Computed values

According to HSE06, Cr at the Si position (Cr_Si) in α-quartz O₂Si (charge -2, spin 2, about C2 symmetry, nucleus: O with 1 Si at 1.55 Å and 1 Cr at 1.97 Å, 1.97 Å from the atom with the most spin, mean of 2 alike) has a ¹⁷O A-tensor eigenvalue of smallest magnitude of 0.72 MHz, an oxygen-17 hyperfine interaction tensor eigenvalue with the middle absolute value of -0.79 MHz, an oxygen-17 hyperfine interaction tensor eigenvalue farthest from zero of -2.63 MHz and a core spin-polarisation contribution to A_iso(¹⁷O) of 0.82 MHz. At the HSE06 level, Mg on a lattice site (Mg_Si) in diamond cubic Si (Fd3̄m) (charge 0, spin 1, about C3v symmetry, nucleus: Si with 3 Si at 2.33 Å and 1 Mg at 2.49 Å, 4.18 Å from the atom with the most spin) shows a spin density integrated over the atom's Voronoi cell of 0.007 electrons, a s-orbital spin population in the atom's PAW sphere of -0.001 electrons, a Np↑ − Np↓ in the atom's PAW sphere of 0.002 electrons and a d-projected spin magnetization within the atom's PAW sphere of 0.002 electrons.